[PBE] TiSi₂C₃ [I4̄m2] (remark: doubtful): electron effective mass = 0.31 mₑ
[PBEsol+D3(BJ)] InGaSe₂ [R3m]: electron effective mass = 0.06 mₑ
[PBEsol] BiIn₃O₆ [R3], biaxial ε_∥ = +2%, (0001) plane: electron effective mass = 0.81 mₑ
[PBEsol] InGaAl₂S₆ [R3]: electron effective mass = 0.15 mₑ
[SCAN] ScHf₂TaO₈ [I4̄]: electron effective mass = 1.74 mₑ
[rSCAN] KLi7O4 [P-43m]: electron effective mass = 0.60 mₑ
[LDA] ZrSi2O6 [C222]: electron effective mass = 0.60 mₑ
[r2SCAN+rVV10] Hf₂ZrO₆ [P3̄m1]: electron effective mass = 1.12 mₑ
[PBE] Y₂TaNbO₈ [P2]: electron effective mass = 3.70 mₑ
[PBE] gamma-WO₃, under biaxial strain of +1.6% in the (001) plane, other dimensions fixed: electron effective mass = 0.48 mₑ; vs experiment: unstrained WO3 (P21/c): electron mass 0.9 m_e (298 K, approximate value)
[PBEsol] Li₂TaNbO₆ [R3̄]: electron effective mass = 0.61 mₑ
[mBJ] CdMg₄S₅ [R3m]: electron effective mass = 0.39 mₑ
[PBE] AgAlTe₂ [I4̄2d], under biaxial strain of +1.6% in the (001) plane, other dimensions fixed: electron effective mass = 0.10 mₑ
[PBEsol] ScCu₃In₂O₆ [C2/m]: electron effective mass = 0.62 mₑ
[PBEsol] CsPbBr₂I [Amm2], uniaxially strained by +3% along [100], zero transverse strain: electron effective mass = 0.20 mₑ
[SCAN] CaCO3 [Pnma], +2.4% biaxial strain in the (001) plane, other dimensions held: electron effective mass = 1.20 mₑ
[PBE+D3(BJ)] In₄Se₃S [P3m1], under uniaxial strain of -0.5% in the [11̄00] direction: electron effective mass = 0.08 mₑ
[optB88-vdW] Te₃Cl₂ [P2₁/c] (remark: doubtful): electron effective mass = 1.35 mₑ
[vdW-DF-C09] SnSiO₄ [Pmn2₁], biaxial ε_∥ = +1%, (001) plane: electron effective mass = 0.27 mₑ
[PBE] Pb₃ZrTi₂O₉ [Pm] (remark: doubtful): electron effective mass = 1.12 mₑ
[LDA] w-BN [P6₃mc], under uniaxial strain of -1.2% in the [11̄00] direction: electron effective mass = 0.41 mₑ
[PBE] YScAlInN₄ [Cm], under uniaxial strain of -1.2% in the [001] direction: electron effective mass = 0.43 mₑ
[PBE] TiO₂ [P6₂22]: electron effective mass = 1.19 mₑ; vs experiment: TiO2 (anatase, I41/amd): electron mass 1 m_e (single crystal)
[LDA] Sn₂GeSi₅ [P4̄2m] (remark: doubtful): electron effective mass = 0.13 mₑ